First-principles data

According to PBEsol+DMFT, Heusler NbCo2Al (Fm-3m) has a highest long-lived on-site d-electron moment in the paramagnetic (PM) phase of 0.575 μ_B and a highest instantaneous on-site magnetic moment of the d electrons of 1.709 μ_B.

According to SCAN+rVV10, the (100) facet of YCo₂Si₂ (yttrium cobalt silicide) (I4/mmm) (7.7 Å thick) (remark: doubtful: it includes the strain energy of another functional's geometry) has a surface energy σ of 2.56 J/m².

At the PBEsol+DMFT level, selenium at the nitrogen position in Co₃N (cobalt nitride) (P6₃22) (1 of 6 replaced) shows a highest long-lived on-site d-electron moment in the paramagnetic (PM) phase of 0.558 μ_B and a highest instantaneous on-site magnetic moment of the d electrons of 1.567 μ_B.

According to DFT-r2SCAN, Ca2In8Sn (Cmmm) has a unit-cell edge length a of 6.602 angstrom, a cell parameter along the b axis of 6.616 angstrom and a c-axis length of 13.65 angstrom.